{"formula": "bare NiAl(110)", "case": "surface Ni atom (bonded to 6 Al and 4 Ni, and to C of the adsorbate; 0.1 Å below the adsorbate-free surface's top heavy atom; one of 2 alike) beside reacted hexafluorobutadiene (split into 2 × F (on Al) and C4F4 (on Al and Ni)), coverage 1.08 per nm²", "xc": "r2SCAN+rVV10", "remark": "other products may be lower", "d_min(Ni–Al) [Å]": 2.45, "maximum Ni–Al bond length [Å]": 2.52, "min. Ni-Ni bond distance [Å]": 2.79, "largest bond length d(Ni–Ni) [Å]": 2.97, "interatomic distance of the Ni-C bond (substrate to adsorbate) [Å]": 2.03}